Simulation summary

[r²SCAN+rVV10] α-cristobalite SiO2(101) with single silanols (one OH per surface Si) at 4.9 per nm², reaction O-Ga(NMe2)2* + H → O-Ga(NMe2)(NMeCH2)* + H2 (hydrogen abstraction by a radical; following O-H* + Ga(NMe2)3 → O-Ga(NMe2)2* + HNMe2; the grafted Ga is bonded to one O and one OH of the surface), 1.63 nm² cell (remark: not checked against measurements): activation barrier from the adsorbed state = 0.02 eV, transition state energy with respect to the isolated reactants = -0.06 eV, barrier for the back reaction of the adsorbed products = 0.54 eV
[rev-vdW-DF2//r²SCAN+rVV10] hydrogen-passivated Ge(100)-2×1 surface with one hydrogen atom on each dimer atom, etch step (*Ge)2(*GeH)Ge(OH) + H2O(g) → (*Ge)(*GeH)Ge(OH)2 + *GeH (H2O breaking the Ge-Ge back bond), 1.28 nm² cell (remark: r2SCAN+rVV10 missed its lab check on barriers): energy barrier from the adsorbed reactants to the transition state = 1.61 eV, barrier height relative to the separated reactants = 1.14 eV, reverse barrier = 0.67 eV
[rev-vdW-DF2//r²SCAN+rVV10] β-Si3N4(0001) surface with 6.0 NH2 groups and 6.0 NH groups per nm², etch step (*N)2(*NH)Hf(NH2) + HF(g) → (*N)2(*NH)HfF + NH3(g) (HF replacing NH2; Hf in place of the reacting Si atom; the site also has a dative bond to *NH), 1.50 nm² cell (remark: r2SCAN+rVV10 missed its lab check on barriers; a higher saddle may lie on the way; the saddle covers only a later part of the step; the saddle may be that of another motion): forward barrier from the starting geometry of the path = 0.25 eV, barrier height relative to the separated reactants = -1.54 eV, maximum energy increase from any state to any later state along the reaction path, counting desorption = 0.45 eV
[HSE06-D3(BJ)//r²SCAN+rVV10 with a ωB97M-V cluster correction] hydrogen-passivated Si(100)-2×1 surface with one hydrogen atom on each dimer atom, etch step (*Si)2(*SiH)Si• + CH3F(g) → (*Si)2(*SiH)SiF + CH3(g) (the dangling bond taking F from CH3F), 1.18 nm² cell (remark: r2SCAN+rVV10 missed its lab check on barriers; semilocal DFT tends to lower or remove radicals' barriers): energy barrier from the adsorbed reactants to the transition state = 1.02 eV, barrier height relative to the separated reactants = 0.82 eV, transition-state energy relative to the adsorbed products = 1.90 eV, maximum energy increase from any state to any later state along the reaction path, counting desorption = 1.02 eV
[ωB97M-V//r²SCAN+rVV10] bare α-Al2O3(0001), ligand transfer O* + Hacnac → O-H* + acnac* (acnac = 4-iminopent-2-en-2-olate), which hands acnac to a top Al atom (originally bonded to 3 O), 1.37 nm² cell (remark: not checked against measurements): intrinsic activation energy (relative to the adsorbed reactant) = 0.50 eV, TS energy relative to separated reactants = -2.04 eV, reverse barrier = 0.90 eV